According to DFT-r2SCAN, a (411)-oriented surface of intermetallic MoPd₈ (I4/mmm) has a γ_surf of 1.81 J/m^2.
According to DFT-r2SCAN, the lanthanum nickel germanide La₃Ni₂Ge₂ (Immm) has a bulk modulus K of 71 GPa.
At the r2SCAN+DMFT at 600 K with a fixed double counting level, the cobalt manganese silicide Co₂MnSi (Imm2) (double counting: fixed, bands: r2scan, kelvin: 600) shows a smaller of the magnetic-ion shares of the valence and conduction band edge states in DMFT, taken as 0 when no gap exists or a wide band sets it of 0.00 %.
According to r2SCAN+U, the aluminum vanadium oxide Al₂VO₅ (C2/c) has a bulk modulus K of 233 GPa.
According to DFT-r2SCAN, the lithium thallium gallium fluoride LiTl₂GaF₆ (Fm3̄m) has a total magnetic moment per atom of 0.00 μ_B/atom.
According to DFT-r2SCAN, the bismuth copper nickel oxide BiCu₃Ni₄O₁₂ (Im3̄) has a bulk modulus K of 220 GPa.
According to r2SCAN+U+rVV10, the lithium molybdenum oxide LiMo₂O₄ (Imma) has a total magnetic moment per atom of 0.00 μ_B/atom.
At the DFT-r2SCAN level, the (102) surface of Fe8Pt (I4/mmm) shows a work function φ of 3.99 eV.
When SiC (hexagonal, P63mc) is measured, the mean surface energy is 3 J/m². According to DFT-r2SCAN, a (331)-oriented surface of 3C-carborundum (remark: may be polar) has a γ_surf of 3.73 J/m^2.
According to r2SCAN+rVV10, NaTi4Te8 (R-3m) (remark: the magnetic order is undecided) has a maximum on-site magnetic moment of 0.41 μ_B, a magnetization of 0.04 T, an unsigned degree of spin polarisation at E_F of 54 % and a FM stabilisation energy against the most favourable competing order of 0.0 meV per magnetic atom.
According to DFT-r2SCAN, the lanthanum nickel gallium germanide LaNi₂GaGe (P4/nmm) (non-spin-polarized) has a bulk modulus K of 116 GPa.
According to the RPA on the volume (on r2SCAN's orbitals), AgInTeSe (Cc) has a volume in the random-phase approximation of 30.46 A^3/atom.